DFT results

CoCu5 in P4/mmm, +1.5% uniaxial strain along [001] / optB88-vdW / net magnetization 0.26 Bohr magnetons per atom
Co4Ni in Immm / WC / net magnetization 1.44 Bohr magnetons per atom
CoO₂Se₂Sr₂Zn in P3m1, ε_[112̄0] = -1%, uniaxial / v2-sregTM (remark: not the ground state) / net magnetization 0.37 Bohr magnetons per atom
FeMn₃Ni₂ in P4/mmm / r²SCAN / net magnetization 2.16 Bohr magnetons per atom
CoNiPt₂ in P2/m, ε_biax = +2.4% in the (001) plane / LAK / net magnetization 0.86 Bohr magnetons per atom
gupeiite (triiron silicide) / GGA-PBEsol / net magnetization 1.18 Bohr magnetons per atom; vs experiment: saturation moment per atom 1.2 μB (DO3, extrapolated to 0 K)
2H-vanadium(IV) selenide in P6₃/mmc / r2SCAN-L / net magnetization 0.33 Bohr magnetons per atom
CdMnS2 in Pmm2 / PBEsol+SOC (remark: not the ground state) / net magnetization 1.25 Bohr magnetons per atom
Fe₂Mn₂Ni in I4mm, ε_[001] = +0.5%, uniaxial / r2SCAN+rVV10 / net magnetization 2.81 Bohr magnetons per atom
NdTaSbO in P4/nmm / PBEsol+SOC / net magnetization 0.68 Bohr magnetons per atom
AlRu₃ in Fm3̄m / LDA / net magnetization 0.00 Bohr magnetons per atom
Cu₂GeO₄ in Fddd, ε_biax = +2% in the (110) plane, all other strains zero / GGA-PBEsol (remark: doubtful: it relaxed to a cell whose proportions differ from the given one's by over 8%) / net magnetization 0.00 Bohr magnetons per atom
rhombohedral lanthanum orthoferrite in R3̄c, ε_biax = +1.2% in the (0001) plane / HSE / net magnetization 1.00 Bohr magnetons per atom; vs experiment: unstrained LaFeO3 (orthorhombic perovskite, Pnma): saturation moment per atom 0.0088 μB (single crystal, in a saturating field, weak ferromagnetic moment of canted antiferromagnet, bulk)
ZrV2S3Se3 in P3m1 / r2SCAN+D3(BJ)+SOC / net magnetization 0.24 Bohr magnetons per atom
stannite-type CuInMn₂Se₄ in I4̄2m, ε_biax = -1.5% in the (001) plane / AM05 / net magnetization 0.00 Bohr magnetons per atom
EuCuSF in P4/nmm / r²SCAN / net magnetization 1.75 Bohr magnetons per atom
gadolinium orthoniobate in I4₁/amd, in the GdVO₄ lattice / SOGGA / net magnetization 1.17 Bohr magnetons per atom
IrMn₃ in Pm3̄m / LDA / net magnetization 0.00 Bohr magnetons per atom
CoNi₄Zr in F4̄3m, at 2.5 GPa / r²SCAN / net magnetization 0.43 Bohr magnetons per atom
BrSeV in P2₁/m, at 4 GPa / HISS / net magnetization 0.67 Bohr magnetons per atom
Au₃Fe₆IrRh₂ in C2/m / MS-B86bl / net magnetization 1.77 Bohr magnetons per atom
CoCuCrS4 in P222 / BEEF-vdW / net magnetization 0.29 Bohr magnetons per atom
L12 FeNi₃ in Pm3̄m / LDA / net magnetization 1.16 Bohr magnetons per atom; vs experiment: saturation moment per atom 1.2 μB (Cu3Au type, 0 K, ordered state)
alpha-O in C2/m, at 1.5 GPa / BLYP+D3 / net magnetization 1.00 Bohr magnetons per atom
PrIrSi in P4/nmm / r²SCAN (remark: doubtful: it relaxed to a cell whose proportions differ from the given one's by over 8%; 4f moments left out) / net magnetization 0.00 Bohr magnetons per atom
CaCoOS in Cmc2₁ / HSE / net magnetization 0.00 Bohr magnetons per atom
HfTiMn4 in F-43m / LDA / net magnetization 0.00 Bohr magnetons per atom
L12 FePt3 in Pm-3m / GGA-PBEsol (remark: not the ground state) / net magnetization 1.07 Bohr magnetons per atom; vs experiment: FePt3 (disordered, Fm-3m): saturation moment per atom 1 μB (disordered by plastic deformation, 24.9 at.% Fe)
ZrV2S2Se4 in C2 / HSE / net magnetization 0.23 Bohr magnetons per atom
CoHf₂IrSi₄Zr₂ in C222, in the Zr₂Ta₂CoIrSi₄ lattice / BEEF-vdW / net magnetization 0.12 Bohr magnetons per atom
AgInMnS₃ in P1, ε_biax = -1% in the (001) plane / Hartree-Fock / net magnetization 0.00 Bohr magnetons per atom
Mo₂Se₅Ta₂Te₃ in P3m1 / HSE / net magnetization 0.14 Bohr magnetons per atom